Simulation summary

gaseous Ti(NCO)(OMe)3⁻, doublet, anion of: (isocyanato)trimethoxotitanium by ωB97X-D3(BJ) => R_Ti–N 2.064 angstrom, shortest central atom–ligand distance d(Ti–O) 1.881 angstrom, center-to-ligand d$_{max}$(Ti–O) 1.909 angstrom, min ∠N-Ti-O 103 deg, largest N–Ti–O bond angle 108 deg, smallest O–Ti–O bond angle 108 deg
alpha-quartz silicon(IV) oxide, oxygen divacancy ($\mathrm{V_{O}}$–$\mathrm{V_{O}}$), charge -1, spin 1/2, about C2 symmetry, nucleus: O with 2 Si at 1.61 Å, 3.67 Å from the atom with the most spin, mean of 2 alike by r2SCAN on HSE06 geometries => quadrupolar coupling constant χ of oxygen-17 -5.34 MHz, atomic spin population (Voronoi partitioning) 0.016 electrons
amorphous oxide with a metal composition of In:Ga:Zn = 2:3:1, In atom (neighbours O at 2.16, 2.18, 2.20, 2.24, 2.30 and 2.32 Å; nearest metal Ga at 3.12 Å; 2.5 Å from the defect) at an O vacancy (charge +1; the missing O was bonded to 3 In; nearest metals In at 2.0 Å, In at 2.1 Å, In at 2.5 Å, Zn at 3.4 Å and Ga at 3.5 Å) by r²SCAN (remark: a learned potential made the glass; this form is never the stable one in HSE06) => s-channel spin population in the atom's projector augmented-wave sphere 0.003 electrons, p component of the local spin magnetization in the PAW sphere 0.001 electrons, d-orbital spin population in the atom's PAW sphere 0.001 electrons
(0001) surface of β-Si$_{3}$N$_{4}$ with NH$_{2}$ and NH coverages of 6.0 and 6.0 nm⁻², Hf atom (in AlCl2H5HfN3; bonded to 3 N, and to 4 N of the surface) of the adsorbed product of the step Hf-N-H* + AlCl3 → Hf-N-AlCl2* + HCl (earlier: HfCl4 binds at N-H and loses Cl as HCl, then NH3 replaces the grafted group's Cl with NH2, releasing HCl (three times)), coverage 0.67 × 10¹⁴ cm⁻² by HSE06 ΔSCF on r2SCAN+rVV10 geometries (remark: its lab check passed, but had no case like this; its calibration, in a metal, may not carry over; the product may have lower forms; less sure for a transition metal in a compound) => Hf 4f7/2 binding energy (referenced to the vacuum level of the adsorbate-free surface, calibrated to one measured line) 19.29 eV
reaction Ni(dmap)2(g) + 2 SiH3CH3(g) → NiSi2(s) + CH3N(CH3)CH2C(CH3)O(g) + CH3NCH2(g) + HCHO(g) + C2H2(g) + 5 H2(g) + 2 CH3(g), dmap: 1-dimethylamino-2-propoxide by rev-vdW-DF2 (remark: this method missed its lab check, putting depositions too far uphill) => reaction energy from total electronic energies 8.55 eV, Δ$_{r}$G at 200 °C, p$_{i}$ = 1 bar for every gas 1.69 eV, Δ$_{r}$G at 300 °C, p$_{i}$ = 1 bar for every gas 0.49 eV, Δ$_{r}$G at 400 °C, p$_{i}$ = 1 bar for every gas -0.72 eV
Pd$_{3}$P [Pnma], after r2SCAN structural relaxation, unit cell with c < a < b by PBEsol => ballistic-limit conductance per cross-sectional area, current crossing the (001) plane 0.460 ×10¹⁵ S/m², ballistic-limit conductance per cross-sectional area, current crossing the (100) plane 0.449 ×10¹⁵ S/m², ballistic-limit conductance per cross-sectional area, current crossing the (010) plane 0.401 ×10¹⁵ S/m², ballistic-limit conductance per cross-sectional area, current crossing the (110) plane 0.452 ×10¹⁵ S/m², ballistic-limit conductance per cross-sectional area, current crossing the (101) plane 0.445 ×10¹⁵ S/m², ballistic-limit conductance per cross-sectional area, current crossing the (011) plane 0.440 ×10¹⁵ S/m²
gas-phase reaction SiH3(OEt) → SiH3(OH) + C2H4 by transition-state theory on ωB97M(2)//PBE0-D3(BJ) (remark: not checked against measurements) => log10(k∞/s⁻¹) at 200 °C -15.8, log10(k∞/s⁻¹) at 300 °C -10.6, log10(k∞/s⁻¹) at 400 °C -6.9
N$_{2}$H$_{4}$ binding to [Zn(H$_{2}$O)$_{6}$]²⁺ in water (giving [Zn(N$_{2}$H$_{4}$)(H$_{2}$O)$_{5}$]²⁺ + H$_{2}$O), ligand, in any protonation state: hydrazine by ωB97M-V/SMD//B3LYP-D4 with 12 explicit outer waters plus a DLPNO-CCSD(T) correction found without them (remark: the same calculation in ωB97M-V/SMD missed its lab check; the method's mean absolute error on like measurements is 2.3 log units) => base-10 logarithm of the binding constant K at 25 °C 1.2
Σ39 (111) twist grain boundary in fcc Ir by PBEsol + Landauer transport (remark: the same calculation in r2SCAN missed its lab check) => area-normalized resistance 0.412 fΩ m², average reflection probability R 44.1 %, area-normalized Landauer conductance 1.070 ×10¹⁵ S/m²
bare Mo(110) versus methylated amorphous SiO$_{2}$ (a model of SiOCH), with 2.8 Si-CH$_{3}$ and 1.4 OH per nm², initial uptake of MoCl5 with no inhibitor, p$_{precursor}$ = 10 Pa by transition-state theory on rev-vdW-DF2//r2SCAN+rVV10 (no better than guessing on published processes) (remark: this method missed its lab check on sticking probabilities; first steps on ideal surfaces, not a film's selectivity; one patch of a glass that a learned potential made; the slab may have a lower form; this approach missed its lab check on selectivity; uptake on Mo(110) may be too high) => log10 of the uptake rate ratio of Mo(110) to SiOCH at 250 °C 4.2, log10 of the uptake rate ratio of Mo(110) to SiOCH at 400 °C 4.3, log10 of the uptake rate ratio of Mo(110) to SiOCH at 550 °C 4.4
zinc blende indium monophosphide, P interstitial ($\mathrm{P_{i}}$), charge +2, spin 1/2, about C3v symmetry, nucleus: In with 5 P at 2.50 to 2.91 Å, 2.91 Å from the atom with the most spin, mean of 3 alike by DD-PBE0 on HSE06 geometries (remark: this charge is never the stable one; the isotropic part lacks core polarization) => ¹¹⁵In isotropic hyperfine constant 86.5 MHz, ¹¹⁵In dipolar hyperfine coupling T (A∥ = A$_{iso}$ + 2T) -1.15 MHz
the reaction OCHNCH(O)CO* → OCHNCHCO* + O* on Cu(111) by optB88-vdW//rev-vdW-DF2 (remark: the same calculation in rev-vdW-DF2 missed its lab check) => forward activation barrier from the adsorbed reactant 0.87 eV
NH/RhAl(110), Al/Rh-terminated surface, 1.01 nm² surface supercell by r2SCAN+rVV10//rev-vdW-DF2 (remark: not checked against measurements; the surface itself rearranges) => integral formation energy per adsorbate at 8.9 nm⁻², NH$_{3}$(g)/H$_{2}$(g) references -0.08 eV, integral formation energy per adsorbate at 9.9 nm⁻², NH$_{3}$(g)/H$_{2}$(g) references -0.03 eV, integral formation energy per adsorbate at 11.9 nm⁻², NH$_{3}$(g)/H$_{2}$(g) references 0.17 eV, integral formation energy per adsorbate at 12.9 nm⁻², NH$_{3}$(g)/H$_{2}$(g) references 0.32 eV
W(110) slab with a single Ru-for-W substitution at 2.2 Å depth by BEEF-vdW on rescaled rev-vdW-DF2 geometries (remark: the same calculation in rev-vdW-DF2 missed its lab check on pure metals) => substitution energy of Ru for W relative to bulk Ru and bulk W 0.77 eV, energy of segregation from the corresponding site 4.4 Å deep to this site (negative if favorable) 0.01 eV
an isolated pair of neutral N and Pb atoms, lowest electronic state found, relative to the separate atoms by scalar-relativistic LDA (remark: not checked against measurements) => E$_{int}$ at R = 0.5 Å 920.2 eV, E$_{int}$ at R = 0.6 Å 514.3 eV, E$_{int}$ at R = 0.7 Å 298.6 eV
TaN(001)/a-HfO$_{2}$/TaN(001) MIM structure with 4.8 added oxygen atoms per nm², N atom (bonded to 2 Ta at 1.98 to 2.04 Å and 1 Hf at 2.08 Å; 1.2 Å from the defect's centre; 1.5 Å into the amorphous HfO2 from the electrode's outer plane) at an O vacancy (2.0 Å into the amorphous HfO2 from the electrode's outer plane) in a stack by r2SCAN ΔSCF (remark: atoms' shifts narrowly missed their lab check; one small model of the interface; the stack has a lower, rebuilt form; includes a wider rearrangement of the stack; atoms move off their sites; a lower structure may be missing) => XPS binding-energy shift of N 1s from the same atom's defect-free value -1.20 eV